First-principles data

With r2SCAN, we obtain for Mn4Ir4H in P4/mmm an E_form of -0.37 eV per atom.

Calculations on Mn4Ni4PtGa in R-3m with r2SCAN yield an E_form of -0.38 eV per atom.

With r2SCAN, we obtain for NaSrNi2O6 in P-6m2 an E_form of -1.42 eV per atom.

With r2SCAN, we obtain for LiMn8Ge3 in Immm an E_form of -0.13 eV per atom.

Calculations on BaThPb2 in Fm-3m with r2SCAN+rVV10 yield an E_form of -0.33 eV per atom.

With r2SCAN+rVV10, we obtain for ThI2F2 in R-3m an E_form of -2.85 eV per atom.

With r2SCAN, we obtain for Ca3In2As4 in Pnnm an E_form of -1.04 eV per atom.

With rev-vdW-DF2, we obtain for Ge2Sb2Te5 in P3m1 an E_form of -0.10 eV per atom. Measurements on Ge2Sb2Te5 (layered tetradymite-like, P-3m1) find a formation enthalpy of -96.16 kJ/mol (298 K, silver-saturated, extrapolated from 455-505 K, EMF of galvanic cells).